Simulation summary

r²SCAN+U gives Pt₂NiMgO₆ (Cmmm) a Vzz at the Mg nucleus of 2.52 ×10²¹ V/m², a (Vxx − Vyy)/Vzz at the Mg site of 0.08, an abs(CQ) for Mg of 12.1 MHz, a maximum magnesium nuclear quadrupole resonance (NQR) frequency of 3.63 MHz, a Vzz at the Ni nucleus of -18.0 ×10²¹ V/m² and a (Vxx − Vyy)/Vzz at the Ni site of 0.03.

DFT (r2SCAN) predicts that BiRuMg (P4/nmm) has a bandwidth of hyperbolic dispersion of 0.00 eV and a mean ε2 over 800–2500 nm (interband only, no Drude term) of 10.

r²SCAN shifted to the HSE06 gap+SOC gives NpCoCaO₆ (P3̄1c) a computed absorption edge offset above Eg of 0.13 eV, an E_onset (direct absorption, α = 10/μm) of 2.95 eV, a direct-transition absorption coefficient α(589 nm) of 0.00 per μm and a photovoltaic efficiency limit of a 0.5 μm film from direct optical transitions of 11.8 %.

r²SCAN+SOC gives pyrite-type platinum diarsenide a spin splitting of the valence band of 0.00 meV, a VB spin-splitting coefficient α of 0.00 eV Å, a conduction-band spin splitting Δc of 0.00 meV and a spin-splitting coefficient α for conduction electrons of 0.00 eV Å.

DFT (r2SCAN) gives Ca2MgAl (P4/mmm) a 3d-projected local density of states at the Fermi level per eV per calcium atom of 0.43 and a 3p-projected local density of states at the Fermi level per eV per aluminum atom of 0.73.

r²SCAN+U shifted to the HSE06 gap predicts that In₂CeTlCl₆ (R3) has an E_onset (direct absorption, α = 1/μm) of 5.04 eV, a computed absorption edge offset above Eg of 0.84 eV, an E_onset (direct absorption, α = 10/μm) of 5.92 eV, a direct-transition absorption coefficient α(589 nm) of 0.00 per μm and a photovoltaic efficiency limit of a 0.5 μm film from direct optical transitions of 0.0 %.

DFT (r2SCAN) predicts that In₂Zr₆H (Fm3̄m) has an average net Bader charge per Zr atom of 0.62 e, an average net Bader charge per In atom of -1.47 e and an average net Bader charge per H atom of -0.81 e.

DFT (r2SCAN) predicts that ZnCu₂La (R3̄m) has a formation enthalpy of -0.2 eV per atom.

DFT (r2SCAN) predicts that iridium-193 Mössbauer spectra of IrFeBaO₆ (P312) has a chemical isomer shift of Ir relative to iridium metal of 1.15 mm/s.

DFT (r2SCAN) gives Rh₄Fe₃Mg (Pmmm) a L* of 82, an a* of 0.00, a CIELAB b* (+ yellow, − blue) of -1 and a C* value in CIELAB color space of 1.

DFT (r2SCAN) gives GaTi₄PN₂ (P6̄m2) a λ at the reflectance dip of 700 nm and a reflectance at the dip of 51 %.

DFT (r2SCAN) predicts that BaPdIn2 (Cmcm) has an absorptive part of the interband relative permittivity at 0.5 eV of 59, an absorptive part of the interband relative permittivity at 0.75 eV of 39, an absorptive part of the interband relative permittivity at 1 eV of 33, an absorptive part of the interband relative permittivity at 1.25 eV of 25, an absorptive part of the interband relative permittivity at 1.5 eV of 17 and an absorptive part of the interband relative permittivity at 2 eV of 13.